First-principles data

When V_Rh⁰ (next to 3 Ge and 8 Zn) in Rh₂Zn₄GeSi (P6̄m2, hexagonal) (32-site supercell, all Δμ = 0 relative to the elemental phases) is calculated with HSE06 (remark: doubtful: it includes the strain energy of another functional's geometry), the E_f is 2.71 eV.
We ran PBEsol on v_N⁰ (site 5 of 5) in Zr₅V₂C₂N₅ (P1, triclinic) (28-atom simulation cell) (remark: doubtful: the cells may differ in a second way, such as a distortion that only some of them made, so their differences needn't come from the stated change) and found that its density of states within about 0.4 eV of the Fermi energy is 0.391 states/eV per atom.
When PbCl₃ (Fm3̄m, cubic) is calculated with MGGAC, the direction-averaged hole mass mh (harmonic mean) is 0.654 m_e.
When MgY₄Ga₃ (P4/mmm, tetragonal) is calculated with PBEsol, the density of states within about 0.4 eV of the Fermi energy is 0.559 states/eV per atom.